- RuAsP (space group Pmn21): r2SCAN hole effective mass along the c axis 0.70 m_0, b-axis hole effective mass 0.78 m_0, hole effective mass along [100] 1.4 m_0
- C2H6Br3InSe (space group Pnma): r2SCAN+rVV10 hole effective mass along the c axis 1.1 m_0, b-axis hole effective mass 8.3 m_0, hole effective mass along [100] 18 m_0
- Na3PuSb2Te6 (space group C2/m): r2SCAN+rVV10 b-axis hole effective mass 0.29 m_0, effective mass of holes at 3° to the bc-plane normal 0.70 m_0, hole effective mass mh* at 3° from [001] 2.8 m_0
- C22H24N4O8 (space group P-1): r2SCAN+rVV10 effective mass of holes at an angle of 2° to [1−1−1] 5.8 m_0, effective mass of holes at 20° to the bc-plane normal 24 m_0
- K2Ho2PaS6 (space group C2/m): r2SCAN+rVV10 hole effective mass at 4° from the a axis 28 m_0, b-axis hole effective mass 50 m_0
- Fe7O4(PO4)4 (space group P-1): r2SCAN+U effective mass of holes at an angle of 4° to [11−1] 3.5 m_0, effective mass of holes at an angle of 3° to [111] 26 m_0
- C9H9NO5S (space group P-1): r2SCAN+rVV10 hole effective mass along the c axis 8.3 m_0, effective mass of holes at 2° to the bc-plane normal 43 m_0
- Li2TaNbO6 (space group R3): r2SCAN in-plane (ab) hole effective mass 2.9 m_0, hole effective mass along the c axis 3.9 m_0
- NaLi2PSe4 (space group I-42m): r2SCAN in-plane (ab) hole effective mass 2.2 m_0, hole effective mass along the c axis 1.3 m_0
- C13H12ClCuN9S (space group Cmc21): r2SCAN+rVV10 hole effective mass along the c axis 5.9 m_0, b-axis hole effective mass 19 m_0, hole effective mass along [100] 34 m_0
- Ag2Ga2GeO6 (space group C2/m): r2SCAN hole effective mass at 22° from the a axis 1.5 m_0, b-axis hole effective mass 1.9 m_0, effective mass of holes at an angle of 10° to [101] 3.6 m_0
- WSeS (space group P-3m1): r2SCAN+rVV10 in-plane (ab) hole effective mass 0.69 m_0, hole effective mass along the c axis 0.99 m_0
- Ba(OCN)I (space group Pnma): r2SCAN b-axis hole effective mass 1.6 m_0, hole effective mass along the c axis 5.4 m_0, hole effective mass along [100] 8.7 m_0
- MgInTiS4 (space group Imma): r2SCAN hole effective mass along the c axis 2.6 m_0, hole effective mass along [100] 3.9 m_0, b-axis hole effective mass 5.5 m_0
- MgHg2F6 (space group P42/mnm): r2SCAN in-plane (ab) hole effective mass 2.5 m_0, hole effective mass along the c axis 4.9 m_0
- HgC4N2H4Cl2 (space group C2/m): r2SCAN+rVV10 b-axis hole effective mass 0.85 m_0, valence-band hole effective mass at an angle of 15° to the reciprocal axis c* 2.4 m_0, hole effective mass at 15° from the a axis 6.4 m_0
- HgGaAlS4 (space group I-4): r2SCAN in-plane (ab) hole effective mass 2.0 m_0, hole effective mass along the c axis 1.6 m_0
- TlPHSe3 (space group C2/m): r2SCAN+rVV10 hole effective mass along [100] 0.64 m_0, b-axis hole effective mass 0.67 m_0, mh* (⊥ ab plane) 7.0 m_0
- AgN2Br (space group Amm2): r2SCAN+rVV10 hole effective mass along the c axis 0.35 m_0, b-axis hole effective mass 0.82 m_0
- Li4Sm3TbTe8 (space group R-3m): r2SCAN+rVV10 in-plane (ab) hole effective mass 1.4 m_0, hole effective mass along the c axis 0.24 m_0
- ordered Rb0.5K0.5MgP (space group P4mm): r2SCAN+rVV10 in-plane (ab) hole effective mass 0.65 m_0, hole effective mass along the c axis 6.6 m_0
- NaMnAs2O7 (space group C2): r2SCAN+U effective mass of holes at an angle of 23° to [101] 0.57 m_0, b-axis hole effective mass 0.88 m_0
- Bi2InS4F (space group C2/m): r2SCAN hole effective mass mh* at 16° from [001] 0.85 m_0, b-axis hole effective mass 1.0 m_0, effective mass of holes at 16° to the bc-plane normal 4.3 m_0
- Fr3RuH7 (space group Fmm2): r2SCAN b-axis hole effective mass 13 m_0, hole effective mass along [100] 17 m_0, hole effective mass along the c axis 18 m_0